Computed values

SiH₃N(C(CH₃)(NCH(CH₃)₂))(CH(CH₃)₂) adsorbed on the Si-terminated CoSi₂(111) surface / RPBE//rev-vdW-DF2 (remark: the same calculation in rev-vdW-DF2 missed its lab check) / adsorption energy E_ads (negative = bound) 0.90 eV / ΔEf [CH₄(g)/NH₃(g)/SiH₄(g)/H₂(g) reference] 9.21 eV
m-hafnia, V_{O}–Hᵢ, charge -2, spin 1/2, on the O site with 4 Hf at a mean 2.20 Å, about C1 symmetry, nucleus: Hf with 1 H at 2.05 Å and 6 O at 2.06 to 2.28 Å, 3.22 Å from the atom with the most spin / HSE06 hybrid DFT (remark: hardly checked against measurements for such a metal; the orbital term is left out, and may be large; the isotropic part lacks core polarization) / isotropic hyperfine coupling constant of ¹⁷⁷Hf 16.3 MHz / b(¹⁷⁷Hf) in A∥ = a + 2b 3.68 MHz
F_O defect in melt-quenched amorphous InGaZnO₄ (quench rate: 3 K/ps), charge -1, as a fluoride ion, with two electrons trapped near it, with F bonded to Ga at 1.97 Å, In at 2.18 Å / r2SCAN meta-GGA (remark: a learned potential made the glass; the ion has left its site, so it's more like an interstitial near a neutral vacancy) / highest harmonic vibrational frequency of the defect atoms (host fixed) 399 1/cm / QTAIM charge of that F atom -0.80 e
non-crystalline Ga-Zn oxide of metal composition Ga:Zn = 1:5, Zn atom (bonded to 4 O; 3.63 Å from the defect) at an O vacancy (charge +2; the missing O was bonded to 1 Ga and 2 Zn; nearest metals Zn at 2.0 Å, Ga at 2.0 Å, Zn at 2.5 Å, Zn at 3.2 Å and Ga at 3.2 Å) / r2SCAN meta-GGA (remark: such values missed their lab check; a learned potential made the glass) / ⁶⁷Zn quadrupolar coupling constant C_Q -19.8 MHz / electric field gradient asymmetry parameter 0.76
cubic PdAl [P2₁3, No. 198], stoichiometric crystal / RPBE + transition-state theory with r²SCAN vibrations (remark: the same calculation in r2SCAN missed its lab check on diffusion in compounds) / Ea(Df.u., 300 °C) for net transport of whole formula units, non-tracer 3.23 eV / log10 of the mass-transport (not tracer) diffusion coefficient of whole formula units in cm²/s at 100 °C -43.4 / log10 of the mass-transport (not tracer) diffusion coefficient of whole formula units in cm²/s at 300 °C -28.2 / log10 of the mass-transport (not tracer) diffusion coefficient of whole formula units in cm²/s at 400 °C -24.0
gaseous BMeCl⁻, singlet, anion of: chloro(methyl)boron / ωB97X-D3(BJ) / ZPE correction 1.030 eV / ω_min (harmonic) 83 1/cm / highest harmonic vibrational frequency 3096 1/cm
thermal ALD of iridium films on Ir(111) from Ir(CH₂CHCH₂)₃, with HCHO as the second reactant, doses: 10 Pa for 2 s then 100 Pa for 10 s, with 5 s purges / a mean-field microkinetic model on r²SCAN+rVV10//rev-vdW-DF2 (worse than guessing on published processes) (remark: this model missed its lab check; the precursor already loosens a ligand as it lands; the model has no sink for the precursor's carbon, so any that stays limits growth; no growth of Ir, with solid C favoured; that may be false, as this functional puts deposition too far uphill) / net per-cycle Ir growth at 100 °C 0.012 atoms/nm²
isolated neutral Si–Mn diatomic system, lowest electronic state found, spin-unrestricted / scalar-relativistic CCSD(T) (remark: unlike r2SCAN's) / net number of unpaired electrons at 1 Å 1
B2 adsorbed on the Rh (211) facet / r²SCAN+rVV10//rev-vdW-DF2 (remark: the same calculation in rev-vdW-DF2 missed its lab check; the slab's lower magnetic state isn't used) / formation energy referenced to gas-phase BH₃ and H₂ -3.32 eV
gas-phase reaction Ge(tBu)4 → Ge(tBu)3 + tBu / ωB97M(2)//PBE0-D3(BJ) / enthalpy of bond dissociation at 298 K 269.8 kJ/mol
gas-phase dissociation AlMe2(NEtMe)⁺ → AlMe(NEtMe)⁺ + CH3 / ωB97M-V//ωB97X-D3(BJ) (remark: not checked against measurements) / dissociation energy at 0 K 1.84 eV
cubic boron arsenide (BAs) [F-43m, No. 216], antiphase domain boundary on (110), after sliding sideways from the ideal structure, under 3% tensile strain along the plane's normal, counting the work against that constant stress / HSE06 on r²SCAN geometries (remark: not checked against measurements) / planar fault energy 327 mJ/m²
hcp Ru(0001) / 2.4 O atoms per nm² / CsCl-type NiAl(110) junction, listed from the bottom up, matched at 13:7 surface cells, strained by up to 1.1%, close-packed rows parallel / r2SCAN meta-GGA (remark: this method missed its lab check; an idealized interface; the parted faces rebuild; it has moments that may be an artifact; a lower structure may exist) / work of separation for the easiest cleavage plane 3.02 J/m²
clean Si0.25Ge0.75(001)-2×1, gain peak (mostly the Si-H stretch of SiH3 bonded to Si) in the infrared difference spectrum (after less before, reacting groups only, field normal to the surface, 20 cm-1 line width) of the step SiH4(g) → SiH3* + H* (at the two atoms of one dimer (bare Si and bare Si)), 2.5 nm² cell / r²SCAN+rVV10 (remark: the product may have lower forms) / harmonic wavenumber 2202 1/cm
non-crystalline In-Zn oxide of metal composition In:Zn = 1:5, O atom (bonded to 2 In and 2 Zn; 3.46 Å from the defect) at an O vacancy (charge 0; the missing O was bonded to 3 In; nearest metals In at 1.8 Å, In at 1.9 Å, In at 2.3 Å, Zn at 3.1 Å and Zn at 3.2 Å) / LAK on r²SCAN geometries (remark: such values missed their lab check; a learned potential made the glass) / ¹⁷O C_Q -2.39 MHz
zinc blende Si₀.₅Ge₀.₅, N_{Si}, an ordered alloy, charge +1, atom: Ge with 1 N at 2.13 Å and 3 Si at 2.45 Å, 2.1 Å from the defect / HSE06 ΔSCF on r²SCAN geometries (remark: such values missed their lab check; one k-point can split like atoms by about 0.3 eV) / Ge 2p XPS chemical shift relative to the defect-free host 1.01 eV
gaseous In(NMe2)2⁺, singlet, cation of: bis(dimethylamido)indium / ωB97X-D3(BJ) (remark: a ground state's spin is unsure) / ZPE correction 4.481 eV
cleavage of bromine from surface-bound SiHBr, with SiH and Br both staying adsorbed, on Mo₃Si(110) terminated by silicon / optB88-vdW//rev-vdW-DF2 (remark: the same calculation in rev-vdW-DF2 missed its lab check) / reaction barrier measured from the adsorbed reactant 0.19 eV
Ni(iPr-dad)2 adsorbed on Ni-terminated δ-Ni2Si(100) (axes b < a < c), iPr-dad: 1,4-diisopropyl-1,4-diazabutadiene / rev-vdW-DF2 (remark: this method missed its lab check on binding energies) / ΔG_ads (harmonic approximation, 200 °C, 10 Pa) -0.63 eV / ΔG_ads (harmonic approximation, 300 °C, 10 Pa) -0.30 eV / ΔG_ads (harmonic approximation, 400 °C, 10 Pa) 0.03 eV
amorphous In-Ga-Zn-O (In:Ga:Zn = 5:1:3), O atom (neighbours Zn at 1.92 Å (which has 4 O), Zn at 2.10 Å (4 O), In at 2.12 Å (5 O), In at 2.29 Å (4 O); 2.8 Å from the defect) at an O vacancy (charge +1; the missing O was bonded to 3 In and 1 Zn; nearest metals In at 1.9 Å, In at 2.1 Å, In at 2.7 Å, Zn at 2.7 Å and In at 3.6 Å) / LAK on r²SCAN geometries (remark: a learned potential made the glass; it may ionize in a larger cell; this form is never the stable one in HSE06) / s-channel spin population in the atom's projector augmented-wave sphere 0.006 electrons / p spin population ρp inside the atom's PAW sphere 0.050 electrons
tetragonal (P42/nmc) HfO2 with Sr on 9.38% of the cation sites and compensating vacancies on 4.69% of the O sites, stress-free, one quasi-random Hf29Sr3O61 cell / r2SCAN meta-GGA (remark: not checked against measurements; the tetragonal cell is distorted, and is tetragonal only on average) / average high-frequency dielectric constant ε∞ 4.55
bare α-Al2O3(0001), etch step HCl(g) → Cl (on 1 Al) + H (on 1 O) (HCl splitting its H-Cl bond, starting over Al and O), 1.37 nm² cell / rev-vdW-DF2//r²SCAN+rVV10 (remark: not checked against measurements) / energy change from the separated reactants to the product -2.06 eV
amorphous Ga₂O₃ (a-Ga₂O₃), Ga atom (bonded to 4 O; 2.44 Å from the defect) at interstitial H (charge +1; as a hydroxyl; nearest metals Ga at 2.4 Å, Ga at 2.4 Å, Ga at 2.7 Å, Ga at 2.7 Å and Ga at 2.7 Å) / r2SCAN meta-GGA (remark: such values missed their lab check; a learned potential made the glass; the sign means little, as η is near 1) / ⁷¹Ga quadrupole coupling constant (C_Q) -9.4 MHz / electric field gradient asymmetry parameter 0.99
Mo(110), with half a layer of O in threefold hollows (2×1), Si atom (bonded to 3 C and Cl) of intact adsorbed SiMe3Cl, coverage 0.89 per nm² / PBEsol ΔSCF on r²SCAN+rVV10 geometries (remark: not checked against measurements; at best metastable, as a reacted form is lower) / Si 2p3/2 core-electron binding energy shift (ΔCEBE) from Si attached to 3 C and one Cl in an isolated Si(CH3)3Cl molecule after adding the work function of the surface without adsorbate -0.46 eV
second transition state in the aqueous cleavage of the Si-N bond of Si(NH2)3-N(SiH3)2 (a cluster model of silicon nitride) by HF with H3O⁺, 3 further explicit waters, etchant at 1 mol/L, its parts already together, associative path; at this point: 2 H transfers / B3LYP-D4/C-PCM / distance between the central Si and the leaving N 1.738 Å / magnitude of the imaginary wavenumber 639 1/cm
bare Mo(110) versus amorphous Ta2O5 with 4.7 OH per nm², initial uptake of MoOF4 with no inhibitor, precursor at 10 Pa / transition-state theory on optB88-vdW//r²SCAN+rVV10 (no better than guessing on published processes) (remark: r2SCAN+rVV10 missed its lab check on sticking probabilities; first steps on ideal surfaces, not a film's selectivity; one patch of a glass that a learned potential made; the slab has a lower form; this approach missed its lab check on selectivity; uptake on Mo(110) may be too high) / log10 of the uptake selectivity for Mo(110) over Ta₂O₅ (ratio of rates) at 250 °C 0.0 / log10 of the uptake selectivity for Mo(110) over Ta₂O₅ (ratio of rates) at 400 °C 0.0 / log10 of the uptake selectivity for Mo(110) over Ta₂O₅ (ratio of rates) at 550 °C 0.0
monoclinic zirconium dioxide, Fe_{Zr}, charge -1, spin 5/2, about C1 symmetry, nucleus: O with 1 Fe at 1.96 Å and 2 Zr at 2.03 to 2.14 Å, 1.96 Å from the atom with the most spin / r²SCAN on HSE06 geometries (remark: in a test radical the isotropic part was over 25% off the all-electron value) / ¹⁷O isotropic hyperfine coupling constant -15.9 MHz / ¹⁷O dipolar hyperfine coupling T (A∥ = a_iso + 2T) -2.82 MHz
4H-silicon carbide [P6₃mc, No. 186], V_{Si}–V_{Si}, on the hexagonal site of Si and the hexagonal site of Si, net spin 6 μB at charge -2 and 5 μB at charge -3, in a metastable form at charge -2 / HSE06 hybrid DFT (remark: the same atoms are lower as another defect; the spin is unsure; the pair isn't bound at some charges) / mass-weighted displacement ΔQ between charge states -2 and -3 0.73 amu^½ Å / maximum atomic displacement between charge states -2 and -3 0.07 Å
amorphous In₂O₃ (a-In₂O₃), In atom (bonded to 6 O; 2.64 Å from the defect) at interstitial H (charge -1; as H on metal; nearest metals In at 1.9 Å, In at 1.9 Å, In at 2.6 Å, In at 2.6 Å and In at 3.8 Å) / r2SCAN meta-GGA (remark: not checked against measurements; a learned potential made the glass; usually not the lowest form at this charge; without the cell's charged background, about 0.2 eV higher per unit of positive charge; with the core hole its sign may differ) / initial-state chemical shift of the In 1s binding energy from its mean in the defect-free film -0.31 eV / In 1s binding energy shift in the initial-state approximation, relative to the same atom without the defect 0.10 eV
orthorhombic hafnium monosilicide (HfSi) [Pnma, No. 62], 0.2 at.% excess Si / r²SCAN + transition-state theory with r²SCAN vibrations (remark: this method missed its lab check on diffusion in compounds; a lower path may exist) / -d ln D/d(1/kBT) at 300 °C, D being the net-transport (not tracer) diffusivity of Hf along b 3.13 eV / log10 D_Hf (cm²/s) at 100 °C, ∥ b, net transport, not tracer -47.8 / log10 D_Hf (cm²/s) at 300 °C, ∥ b, net transport, not tracer -33.0 / log10 D_Hf (cm²/s) at 400 °C, ∥ b, net transport, not tracer -28.9 / pre-exponential D0 for net mass transport of Hf along [010], non-tracer 3e-06 cm²/s / activation volume for net-transport (non-tracer) diffusion of Hf along the b axis 1.15 atomic volumes
cyclo[C(CC)CHCH(O)CHCH]* on Ru(10-11) / rev-vdW-DF2 / net Bader charge of the adsorbate -1.54 e / ΔWF on adsorption, 0.93 nm² per adsorbate -0.63 eV / ω_max of the adsorbate (harmonic) 3066 1/cm
TS2 for cleavage of the Ge–Si bond of the SiGe model cluster GeH(SiH₃)(OH)-SiH₃ by HF in water, 3 further explicit waters, etchant at 1 mol/L, associative path; at this point: Ge-Si breaks and 2 H transfers / ωB97M-V/SMD//B3LYP-D4 / Wiberg index of the scissile Ge–Si bond to the leaving group 0.04 / central Ge atomic charge (IAO) 1.06 e / net atomic charge of the leaving Si from IAO population analysis -0.18 e